Simulation summary

PBEsol predicts that HgZnSiSe4 (I-4) has a lattice constant a of 5.435 Å and a c lattice constant of 11.50 Å.

PBE predicts that Cu3AlIn2O6(010) (C2/m) (4.7 Å thick) (remark: doubtful: it includes the strain energy of another functional's geometry) has a surface energy σ of 1.07 J m-2.

PET-OMAD-S (machine-learned potential) predicts that D022 ZrAl3 has a cell volume per atom of 17.3 A^3/atom.

PBE+D3(BJ) predicts that a neutral Se monovacancy (V_Se) (site 3 of 3) in Hf3ZrS5Se3 (Pm) (36-site supercell) has a computed width of the largest electronic gap close to EF of 0.744 eV and a computed E_LUMO − E_HOMO of 0.000 eV.